| formula | space group | system | theory | calculated band gap [eV] |
|---|---|---|---|---|
| TiAl2 | I41/amd | -2.4% biaxial strain in the (100) plane | HSE06 | 0.00 |
| Al<sub>6</sub>Ag<sub>2</sub>NiMo | Amm2 | uniaxial strain ε = -3% along [100] | HSE06 | 0.00 |
| Cu3HgTe4 | P-43m | - | MVS | 0.00 |
| Sb<sub>2</sub>S<sub>7</sub> | P-1 | - | r²SCAN+D3(BJ) | 1.33 |
| KHg2PSe4 | I222 | - | HSEsol | 0.89 |
| AlTe | Fm-3m | - | WC | 0.00 |
| Zr<sub>3</sub>Mg<sub>5</sub> | I4/mmm | under biaxial strain of -1.5% in the (001) plane | LAK | 0.00 |
| CH<sub>6</sub>F<sub>6</sub>N<sub>3</sub>P | R-3m | - | rev-vdW-DF2 | 5.32 |
| LuSiNO<sub>2</sub> | Imma | - | HSE06 | 3.68 |
| Cs3 Se3 Ta1 Te1 | No. 36 | same cell size and shape as Rb3TaSe3Te | HSE06 | 2.85 |
| PdO<sub>2</sub>F | C222<sub>1</sub> | using the NiO<sub>2</sub>F cell parameters | HSE06 | 0.00 |
| C9H3Br2NO2S | C2/c | - | HSE12 | 4.07 |
| In4Hf2PbO12 | P1 | - | HSE06 | 2.90 |
| NaIn2Br3 | C2/c | C2 order with 56% unlike pairs | LDA | 1.68 |
| Sc<sub>3</sub>Te<sub>4</sub> | I-43d | using the Np<sub>3</sub>Te<sub>4</sub> cell parameters | HISS | 0.00 |
| TiMoPbC | P63mc | - | HISS | 0.00 |
| ordered Ga<sub>0.8</sub>Al<sub>0.2</sub>As<sub>0.6</sub>Sb<sub>0.4</sub> | Imm2 | under biaxial strain of +1.5% in the (100) plane | HSE06 | 0.75 |
| ordered Ba<sub>0.5</sub>Ca<sub>0.5</sub>Rh<sub>2</sub>In | P2/m | under biaxial strain of +3.6% in the (001) plane, other dimensions fixed | PBEsol | 0.00 |
| ordered Ba<sub>0.5</sub>Ca<sub>0.5</sub>Ta<sub>0.5</sub>Nb<sub>0.5</sub>O<sub>3</sub> | F-43m | uniaxial strain ε = +1% along [001] | HSE06 | 0.00 |
| ZrSeTe | I2<sub>1</sub>2<sub>1</sub>2<sub>1</sub> | uniaxial strain ε = -0.5% along [010] | HSE06 | 1.72 |
| Pt<sub>6</sub>Te<sub>5</sub>S | R32 | - | MS1 | 0.00 |
| ZrPd6Ga | Cmmm | Cmmm order | HISS | 0.00 |
| Pd<sub>5</sub>YSe | P4/mmm | using the YPd<sub>5</sub>Te cell parameters | HSEsol | 0.00 |
| CrCs<sub>2</sub>ClBr<sub>5</sub> | I4mm | under biaxial strain of +2.4% in the (001) plane | r2SCAN | 0.00 |